Calculated properties

Task: estimate the rev-vdW-DF2//PBE0-D3(BJ) result for the gas-phase reaction Al(N(CH3)2)2Cl → AlH(N(CH3)2)Cl + CH3NCH2 (remark: the same calculation in ωB97M-V missed its lab check on main-group barriers).
Answer: activation enthalpy at 298 K (one step) 154.2 kJ/mol

Task: estimate the B2GP-PLYP-D3(BJ)//ωB97X-D3(BJ) result for dissociative electron attachment to gas-phase CHF₂O yielding HCOF⁻ + F (parent molecule: difluoromethoxy radical) (remark: not checked against measurements).
Answer: 0 K thermochemical limit for the reaction 1.62 eV

Task: estimate the transition-state theory on rev-vdW-DF2//r²SCAN+rVV10 result for the reaction F* + SiMe3(NMe2) → NMe2* + SiMe3F (SiMe3(NMe2) = (dimethylamino)trimethylsilane) on amorphous HfO₂ surface with 6.7 F atoms per nm² (1.19 nm² cell, gas at 10 Pa) (remark: this method missed its lab check on sticking probabilities; one patch of a glass that a learned potential made; the slab has a lower form).
Answer: log10 of net reaction events per site per second at 150 °C, disregarding competing reactions -6.3, log10 of net reaction events per site per second at 250 °C, disregarding competing reactions -5.6, log10 of net reaction events per site per second at 350 °C, disregarding competing reactions -5.1 and log10 of net reaction events per site per second at 450 °C, disregarding competing reactions -4.7

Task: estimate the PBEsol on r²SCAN geometries result for substitutional Ir on the Ta site in amorphous Ta₃₆Si₁₄N₅₀ (mean over sites) (remark: not checked against measurements; a learned potential made the glass; some hops end in hardly any well; some hops differ from the host atom's; only 1 site gave a value; sites were chosen for an easy hop of the host's atom).
Answer: vacancy-hop activation energy relative to Ta self-diffusion (migration barrier difference minus binding energy) 0.86 eV